{"formula": "LiHgP", "sg": "F-43m", "xc": "DFT-PBE", "atomic volume [A^3/atom]": 19.5}